Simulation summary

r²SCAN on r²SCAN+rVV10 geometries gives a surface Ga atom (bonded to 3 O, and to O of the adsorbate; level with the adsorbate-free surface's top heavy atom; one of 2 alike) beside reacted H2O2 (split into O2 (on Ga) and 2 × H (on O)) on bare (010) β-Ga2O3 (areal coverage of 0.73 per square nanometer) (remark: the surface is metastable, as it has a lower form; other products may be lower) a ground-state Bader charge of Ga of 1.88 e and a Bader atomic charge q(Ga) in the core-hole final state, hole charge counted of 2.24 e.